Simulation summary

| formula | symmetry | theory | remark | energy of mixing from TiO2 and SnO2 in the P63/mmc structure [meV/atom] |
|---|---|---|---|---|
| TiSn₃O₈ | P3m1, trigonal | HSE06 | doubtful: it includes the strain energy of another functional's geometry | -11.91 |